DFT results

formula; symmetry; system; method; largest lasting moment of a d shell in the paramagnet [μB]; largest instantaneous moment of a d shell [μB]
HfZr2TiO8; P-42m, No. 111; (100) in-plane biaxial strain of -1%; PBEsol+DMFT; 0.016; 1.180